aqueous etch step in which F⁻ breaks the Si-O bond of Si(OH)F2-OH, associative pathway, 3 additional explicit waters, etchant concentration 1 mol/L
functional: ωB97M-V/C-PCM//B3LYP-D4
remark: this method missed its lab check; the change with temperature is unreliable
log10(k_Eyring/s⁻¹) per bond at 80 °C with 1 mol/L etchant: 1.3

SiH2-Si bond along an edge of a ten-atom silicon cage with H caps, as on Si(100), under aqueous H2O2/HCl oxidation, one-step oxidation mechanism, with 3 additional explicit waters, etchant as a preformed complex at 1 M
functional: r2SCAN-D4/SMD//B3LYP-D4
remark: this method missed its lab check; the change with temperature is unreliable; another saddle is lower in this method
lg(k/s⁻¹) per bond from Eyring theory at 80 °C and c(preassociated etchant) = 1 mol/L: -3.8